Formula, Symmetry, Method, Density of states within about 0.4 eV of the Fermi energy [states/eV per atom]
CuIn2, I41/acd, LDA, 0.311